First-principles data

layered LiNbO2, vanadium substitutional on Nb, 1 in 8 by LDA (remark: doubtful: it includes the strain energy of another functional's geometry) → substitutional energy 0.30 eV
Cl5Cs4Tl (space group I4, tetragonal), (110) face, 7.6 Å film by N12 → E_vac − E_VBM 4.85 eV
Fe2LaSi (space group R-3m, rhombohedral) by r²SCAN → unit-cell parameter a 4.103 Å, c lattice constant 15.49 Å, density 6.150 g/cc, mean nearest-neighbour (NN) spacing 2.510 Å, shortest interatomic distance d_min 2.387 Å
Nb2PtRh5 (space group Fmm2, orthorhombic), close pair by AM05 (remark: doubtful: it includes the strain energy of another functional's geometry) → binding energy Eb of the defect pair (negative for attraction) 0.085 eV
BiSc2Se (space group R-3m, rhombohedral), Ta_Sc center, 1 in 14 by MACE-MPA-0 (machine-learned potential) → substitutional energy 3.01 eV
CaCu2Si (space group R-3m, rhombohedral), (11-20) face, 8.1 Å film by MS0 (remark: doubtful: it includes the strain energy of another functional's geometry) → surface energy 1.17 J m⁻²
InGa2As3 (space group Pmm2), Be substituting for Ga (site 2 of 3), 1 in 8 by r²SCAN (remark: doubtful) → substitutional energy 0.84 eV
CCrN4Ti4 (space group C2/m, monoclinic) by GGA-PBEsol (remark: not the ground state) → DOS spin polarization near EF 5.49 %, maximum atom-resolved spin moment 1.730 Bohr magnetons
AuMoTi2 (space group P4/mmm, tetragonal) by r²SCAN → enthalpy of formation -0.38 eV per atom
MgPt2Ta, (110)-oriented film, about 12 Å thick, with Cd for the outermost Mg by HSE → density of states N(E) averaged over approximately EF ± 0.2 eV 0.458 states/eV per atom
GaMg2 (space group P63/mmc, hexagonal), (0001) face, 21.6 Å film by r²SCAN → density of states N(E) averaged over approximately EF ± 0.2 eV 0.340 states/eV per atom
Al3In2GaN2As4 (space group Cm) by r²SCAN → mean nearest-neighbor distance dNN(In) 2.376 Å, mean nearest-neighbor distance dNN(Al) 2.004 Å
Y5Zn (space group P4/mmm, tetragonal), (101) face, 10.2 Å film by optPBE-vdW (remark: doubtful: it includes the strain energy of another functional's geometry) → surface energy 1.19 J m⁻²
La2FeCoO6 (space group R-3) by HSEsol → magnetization M 0.50 μB per atom
O6ScTaZr (space group P42nm, tetragonal), neutral V_Ta center, 36-atom cell, from the pure elements by GGA-PBEsol → defect formation enthalpy ΔHf 18.11 eV
Au4MnNi6Pd (space group Pmm2, orthorhombic) by GGA-PBEsol (remark: doubtful) → density of states N(E) averaged over approximately EF ± 0.4 eV 1.343 states/eV per atom, DOS spin polarization near EF -30.35 %, mixing energy relative to MnPd5Ni6 and MnAu5Ni6 in the Pmm2 structure -10.37 meV per atom
Ge5Sn (space group P21/m, monoclinic) by SevenNet-0 (machine-learned potential) → enthalpy of formation 0.03 eV per atom
Ag4Al5 (space group I4/mmm, tetragonal), (100) face, 4.3 Å film by GGA-PBEsol → surface energy 1.06 J m⁻²
GdO4Ta (space group P2/c, monoclinic) by HSE (remark: doubtful: the step to a band edge, which was taken from another method's bands, may not hold here) → calculated max. energy gap near EF 5.718 eV, calculated energy separation between the highest filled and lowest empty states 5.718 eV
Cu2MgSe4Si (space group I-42m, tetragonal), (100) face, 5.7 Å film by r²SCAN → mean nearest-neighbour (NN) spacing 2.328 Å, geometric slab thickness excluding atomic radii 5.312 Å, shortest interatomic distance d_min 2.288 Å
Mg3Pb4Se7 (space group C2/m, monoclinic), neutral V_Mg center (site 1 of 2), 42-atom cell by GAM → calculated max. energy gap near EF 0.987 eV, calculated energy separation between the highest filled and lowest empty states 0.000 eV
Mo10Ta (space group C2/m, monoclinic), (110) face, 8.3 Å film by rev-vdW-DF2 → WF 3.71 eV
MnS2, neutral V_S center in a sheet, 36-atom cell, Mn-rich by LDA (remark: doubtful: it includes the strain energy of another functional's geometry) → defect formation enthalpy ΔHf 1.16 eV
Cd3HgZnS5 (space group R3m) by r²SCAN → conduction-band effective mass 0.13 m₀